RuSi (Pm-3m), under [110] uniaxial compressive stress by PBEsol (remark: not checked against measurements; in r2SCAN an instability sets in before the peak) → ideal compressive strength (first maximum of the true stress) 41.3 GPa, compressive ε_eng at σ_peak 12.9 %